Calculations on MnTi2O4 in P41 (double counting: following, kelvin: 600) with PBEsol+DMFT at 600 K, paramagnetic yield a paramagnetic bandgap E_g calculated with DMFT of 0.0 eV and a largest PM-state long-lived site magnetic moment along one axis calculated with DMFT of 4.8 μB. Calculations on the radium iron molybdenum oxide Ra2FeMoO6 in P-6m2, #187 with r²SCAN yield a computed VBM–CBM gap of 0.00 eV. Calculations on the manganese technetium oxide MnTc2O8 in C2/c, #15 with r²SCAN yield a crystallographic density D_x of 3.73 g/cm^3, an energy relative to competing phases of 6 meV atom⁻¹ and an E_coh of 5.13 eV per atom. With r²SCAN, we obtain for ThCr2Si2-type Co2Si2Sr a heat of formation of -0.46 eV per atom. Calculations on the sodium holmium chloride Na3HoCl6 in P21/c, #14 with r²SCAN+rVV10 yield a crystallographic density D_x of 3.09 g/cm^3 and an energy relative to competing phases of 2 meV atom⁻¹. Calculations on HgW2Se4 in Pmm2 with r²SCAN+rVV10 yield a heat of formation of -0.45 eV per atom. Calculations on the sodium barium iron arsenide NaBaFe4As4 in Cmmm, #65 with r²SCAN yield a net magnetization of 0.00 μ_B/atom. With r²SCAN, we obtain for MnFeBO4 in Pnma a maximum magnetic moment on an individual atom of 3.94 μB, a saturation magnetization of 0.00 T, a magnitude of the spin polarisation P at the Fermi energy of 100 % and an energy gain of the FM state over the most stable alternative spin configuration of -133 meV per magnetic atom. Calculations on the cesium thorium bromide Cs2ThBr6 in Fm-3m, #225 with HSEsol yield a computed smallest valence-to-conduction band separation at the same k-point of 5.30 eV, a computed band gap including spin-orbit coupling of 5.13 eV, a crystallographic density D_x of 4.62 g/cm^3 and an energy relative to competing phases of -62 meV atom⁻¹. With PBE, we obtain for GdPt5 in P6/mmm a net magnetization of 1.16 μ_B/atom. With r²SCAN+U, we obtain for ZnCo4O5 in I-4 a heat of formation of -1.32 eV per atom. With r²SCAN+U, with Eu²⁺ and U = 5 eV, we obtain for Br2Eu2H4Zn in C2, #5 a r2SCAN+U energy of the lowest unoccupied 4f state of 10.9 eV and a r2SCAN+U energy of the highest occupied 4f state of 0.5 eV. Calculations on Eu2F3I in P4/nmm, #129 with r²SCAN+rVV10 yield a heat of formation of -3.60 eV per atom. With r²SCAN, we obtain for the europium platinum antimonide EuPt2Sb2 in P4/nmm, #129 a net magnetization of 0.00 μ_B/atom. With r²SCAN, we obtain for Zr2Pt3Zn intermetallic in P4/mmm, #123 a crystallographic density D_x of 13.35 g/cm^3, an energy relative to competing phases of 136 meV atom⁻¹, an E_coh of 5.90 eV per atom and a density of states at the Fermi energy of 0.52 per eV per atom. Calculations on BiBrPbTe2 in Pnma, #62 with HSE06 yield a computed VBM–CBM gap of 1.59 eV. Calculations on U2Re2Os intermetallic in R-3m, #166 with r²SCAN yield a maximum magnetic moment on an individual atom of 1.54 μB, a saturation magnetization of 0.25 T and a magnitude of the spin polarisation P at the Fermi energy of 16 %. With r²SCAN+U, we obtain for the iron rhenium oxide FeReO5 in C2/c, #15 a computed VBM–CBM gap of 2.11 eV. Calculations on the cesium hafnium fluoride Cs2HfF6 in Cmcm, #63 with r²SCAN yield a net magnetization of 0.00 μ_B/atom. Calculations on Zn2(OH)4·3H2O in C2 with r²SCAN yield a heat of formation of -1.13 eV per atom. With r²SCAN+U, we obtain for Cl5I2MoZr in P2/c, #13 a crystallographic density D_x of 3.07 g/cm^3 and an energy relative to competing phases of 18 meV atom⁻¹. With r²SCAN, we obtain for CaN2Si in I-42d, #122 a crystallographic density D_x of 3.33 g/cm^3 and an E_coh of 5.51 eV per atom. Calculations on KSr2Cl5 in I4/mcm with r²SCAN+rVV10 yield a crystallographic density D_x of 3.04 g/cm^3, an energy relative to competing phases of 46 meV atom⁻¹ and an E_coh of 4.16 eV per atom. Calculations on Cl2Fe2O7Pb5 in I4/mmm, #139 with r²SCAN yield a net magnetization of 0.00 μ_B/atom. Calculations on Ti2RuOs3Ge2 in Pn-3m with r²SCAN yield a heat of formation of -0.51 eV per atom. With r²SCAN+D4, we obtain for PClF2 in P-1 a volume of 22.2 Å³ per atom. Calculations on the sodium iron oxide Na4FeO5 in P-1, #2 with r²SCAN+U yield a first-stage gravimetric O2 release capacity of 7.0 %. Calculations on Fe5O6F2 in C2 with r²SCAN+U yield a maximum magnetic moment on an individual atom of 3.82 μB, a saturation magnetization of 0.31 T and an energy gain of the FM state over the most stable alternative spin configuration of -224 meV per magnetic atom. With r²SCAN+rVV10, we obtain for the manganese iron telluride Mn2FeTe3 in Pmmn, #59 a volume of 27.8 Å³ per atom. With r²SCAN+D4, we obtain for As2O3 in P42/nmc, #137 a net magnetization of 0.00 μ_B/atom. Calculations on Sn2(BF4)F3 in C2 with r²SCAN+rVV10 yield a computed smallest valence-to-conduction band separation at the same k-point of 4.73 eV. With r²SCAN+rVV10, we obtain for the potassium copper zirconium selenide KCuZrSe3 in Cmcm, #63 a crystallographic density D_x of 5.03 g/cm^3, an energy relative to competing phases of -56 meV atom⁻¹ and an E_coh of 4.51 eV per atom.